Computed values

r²SCAN gives Lu2Mo4O15 [P21/c] a conduction-band polaron mass of 13 m0.